DFT results

Within CCSD(T)//ωB97X-D3(BJ), electron-impact ion-pair formation from gas-phase CF3I giving CF3⁺ and I⁻ (remark: not checked against measurements) is found to have a thermochemical threshold at 0 K of 8.34 eV.